In₂Ca₃O₆ in No. 55 | HSE06 | theoretical minimum direct energy gap: 3.96 eV
Ni₃Er₄Si in No. 25 | r2SCAN | phonon-limited resistivity at room temperature along the most conductive direction (r2SCAN): 37.69 uOhm cm
Ag₃TbTe₃ in No. 148 | r2SCAN+rVV10 (remark: 4f moments left out) | magnetic moment: 0.0 μ_B/atom
LaErO3 in Pnma | r2SCAN | density: 7.89 g/cc | energy relative to competing phases: 4 meV atom⁻¹
Cu2SiSeS2 in Imm2, (010) surface | r2SCAN+rVV10 | surface formation energy: 0.5 J/m^2
MnLu₂Se₄ in No. 227 | r2SCAN | incompressibility: 60 GPa
Al₄NiSr in No. 63 | r2SCAN | heat of formation: -0.4 eV per atom
NaSi2N3 in Cmc21 | MPB, on r2SCAN+rVV10 with the gap of HSE06 | min. wavelength for anomalous dispersion (negative β_2) in a waveguide: 566 nm
In₂BiS₄ in No. 74, (110) surface | r2SCAN+rVV10 | surface formation energy: 0.3 J/m^2
V₄CrLi₃O₈ in No. 12 | r2SCAN+U | theoretical energy gap: 0.6 eV
WHg₂O₄ in No. 15 | r2SCAN with independent particles and HSE06's gap | Abbe value: 11.5 | spread in the absorption edge across light polarizations: 0.33 eV | independent-particle electronic dielectric constant: 5.42 | maximum theoretical power conversion efficiency (PCE) of a solar absorber layer 500 nm thick: 2.9 % | linear absorption coefficient at a wavelength of 589 nm: 0.00 per μm
ScSe₅ in No. 63, (041) surface | LDA (remark: perhaps lowered by a distortion) | surface formation energy: 0.2 J/m^2
InZnGeAs₃ in No. 122, gap: own, wavelength: 365, period: 100, width: 30, height: 150 | r2SCAN with the gap of VASP's r2SCAN, with independent particles | optical constant n of the film at a wavelength of 365 nm: 3.77 | extinction coefficient k of the film at 365 nm: 1.66
MoLuO₄ in No. 15 | harmonic phonons in HSE06 (with PBEsol+U's Born charges) | 1D u_rms (O, 298 K, HSE06): 0.077 angstrom | HSE06 oxygen phonon band center: 451 1/cm
Cu₂NdLa₃Ba₂O₁₀ in No. 38 | r2SCAN+rVV10 | r2SCAN BTE mean free path Λ_50 at 50% thermal conductivity accumulation at room temperature: 20.2 nm | four-phonon contribution to the total scattering rate of heat-carrying phonons at room temperature (BTE, r2SCAN): 7.9 %
BaSb₂O₆ in No. 162 | Boltzmann equation in r2SCAN | coherence fraction κ_C/(κ_P + κ_C) at room temperature from r2SCAN BTE calculations: 2.28 % | ratio of largest to smallest principal lattice thermal conductivity at room temperature from the phonon Boltzmann equation at the r²SCAN level: 2.70 | κ_lat along the lowest-conductivity axis (T = 300 K, BTE, r²SCAN): 3.93 W/m·K | mean phonon Γ/ω at room temperature (r2SCAN BTE): 0.92 % | orientationally averaged κ_lat at room temperature from r2SCAN: 8.38 W/m·K
ZrSc₃O in No. 8 | Meep, on r2SCAN | WGP extinction ratio at 193 nm: 13.8 dB | transmittance of the wire-grid polariser at a wavelength of 193 nm: 25 %
P₄Se₃ in No. 62 | r2SCAN+D4 | magnetic moment: 0.0 μ_B/atom
Y4ThN5 in C2/m | r2SCAN | average volume per atom: 15 Å3/atom
SnSc₂Te₄ in No. 12, (100) surface | r2SCAN | E_vac − E_VBM: 4.5 eV
AlReGe in No. 107 | r2SCAN | density: 11.10 g/cc | energy relative to competing phases: -11 meV atom⁻¹
HgLi₂SiO₄ in No. 121 | r2SCAN | κ_L along the highest-κ direction at room temperature (r2SCAN, BTE): 4.77 W/m·K
RePd in P4/mmm, (103) surface | r2SCAN | surface formation energy: 2.3 J/m^2
defect chalcopyrite HgGa2Se4 in I-4 | r2SCAN | heat of formation: -0.6 eV per atom
In₅CuTe₈ in No. 111 | r2SCAN+rVV10 | κ_L along the highest-κ direction at room temperature (r2SCAN, BTE): 2.46 W/m·K
LuYO₄ in No. 8, (111̄) surface | r2SCAN | surface formation energy: 1.0 J/m^2
Cs₄P₂Se₉ in No. 15, (110) surface | r2SCAN+rVV10 | surface formation energy: 0.3 J/m^2
LiZn3Ga in P21/m | r2SCAN | shear modulus of elasticity: 32 GPa | modulus of elasticity: 79 GPa
chiolite-type V₃K₅F₁₄ | r2SCAN+U | incompressibility: 35 GPa
In₃Ba₇O₂ in No. 65 | r2SCAN+rVV10 | ω_p,mid/ω_p,max (principal values): 0.97 | solar absorptance of a flat surface: 52 % | visible light transmittance of a film 200 nm thick: 0.00 % | localised surface plasmon Q factor (−ε_1/ε_2) for 555 nm light: 0.08 | reflectivity at 555 nm: 48 % | difference in %R between polarizations (λ = 555 nm): 4 points
Pb2YSbO6 in C2/c | r2SCAN | density: 8.28 g/cc | energy relative to competing phases: 12 meV atom⁻¹ | cohesive energy: 5.00 eV per atom
cubic GeTe | Meep, on r2SCAN+rVV10 with the gap of HSE06 | WGP extinction ratio at 248 nm: 14.0 dB | transmittance of the wire-grid polariser at a wavelength of 248 nm: 49 %